First-principles data

formula & space group & functional & remark & E$_f$ [eV per atom] & experiment \\
\hline
MoPt$_2$Ta$_5$ & P-4m2 & DFT (r2SCAN) & - & -0.41 & - \\
CaWO4 & P2/c & r2SCAN+D3(BJ)-ATM & - & -2.87 & CaWO4 (tetragonal, I41/a): formation enthalpy -1640.2 kJ/mol (298 K) \\
Li4Se3S & P3m1 & DFT (r2SCAN) & - & -1.02 & - \\
Mn6SSe2Te3 & Pm & DFT (r2SCAN) & not the ground state & -0.73 & - \\
Li4TiSnO6 & C2/m & SevenNet-0 (machine-learned potential) & - & -2.26 & - \\
C$_3$TiW$_2$ & I4/mmm & DFT (LDA) & doubtful: it includes the strain energy of another functional's geometry & -0.30 & - \\
CdMgSSe & P3m1 & DFT-PBEsol & - & -0.95 & - \\
SrAg2GeP & I4mm & SCAN & doubtful: it includes the strain energy of another functional's geometry & -0.48 & - \\
Zr2SnPtSe8 & P3m1 & r2SCAN+SOC & doubtful: it includes the strain energy of another functional's geometry & -1.00 & - \\
HfS$_6$Zr$_2$ & C2/m & MACE-MPA-0+D3(BJ) (machine-learned potential) & - & -1.66 & - \\
Nb$_2$PtV & P4$_2$/mmc & DFT-PBEsol & - & -0.37 & - \\
HI$_2$K & I4/mcm & DFT (LDA) & - & -1.07 & - \\
CaSr$_2$Zn & P4mm & r2SCAN+rVV10 & - & -0.08 & - \\
BeAl2Te3Se & P1 & DFT (LDA) & doubtful: it includes the strain energy of another functional's geometry & -0.47 & - \\
ordered Mg$_{0.5}$Cd$_{0.5}$SiSb$_{0.5}$As$_{1.5}$ & P1 & PET-OMAD-S (machine-learned potential) & - & -0.13 & - \\
Cr3PtN & Pm-3m & optB88-vdW & not the ground state; doubtful & -0.40 & - \\
AgCuHgPbSe$_4$ & I-4 & PET-OMAD-S (machine-learned potential) & - & -0.15 & - \\
ferroelectric LiNbO$_3$ & - & DFT (r2SCAN) & - & -2.80 & formation enthalpy -1365.2 kJ/mol (hexagonal, 298 K) \\
Ti2ZnAl & P4/mmm & DFT-PBEsol & - & -0.32 & - \\
Ag$_2$Ca$_2$SrZn & C2/m & BEEF-vdW & doubtful: it includes the strain energy of another functional's geometry & -0.27 & - \\
F$_6$HfNa$_2$ & P-62m & RPA@r2SCAN & - & -3.55 & - \\
ordered Cd$_{0.5}$Zn$_{0.5}$Sc$_2$O$_4$ & F-43m & DFT (r2SCAN) & - & -3.15 & - \\
CNNb$_2$Ta$_2$ & Imm2 & BEEF-vdW & doubtful: it includes the strain energy of another functional's geometry & -0.59 & - \\
Al$_3$AsCd$_3$Sb$_2$Se$_3$ & Cm & DFT-PBEsol & - & -0.42 & - \\